DFT results

Q: What does r2SCAN+D3(BJ) give for AlZn3GaSe6 (space group R3m) (remark: without LO-TO splitting)?
A: The maximum zone-center phonon frequency (no LO-TO splitting) is 353 cm⁻¹.